| Crystal | Symmetry | System | Method | Result | measured |
|---|---|---|---|---|---|
| zinc blende Si0.5Ge0.5 | - | uniaxial strain ∥ [110]: +1% | GFN1-xTB (tight binding) | strain energy 0.708 meV atom⁻¹; uniaxial normal stress (compression negative) 1.024 GPa | - |
| VTi2Se6 | R-3 | fixed SnTi2Se6 cell | DFT (LDA) | net magnetization 0.14 μB per atom | - |
| weberite-type La3TaO7 | Cmcm | ε = +1% along [100], all other strain components zero | GW (G0W0@r2SCAN) | computed Eg (direct) 5.425 eV | unstrained La3TaO7 (orthorhombic weberite, Cmcm): band gap = 4.6 eV |
| ScGa2AlN4 | P-4m2 | - | DFT-PBEsol | Debye temperature from elastic constants 566.3 K | - |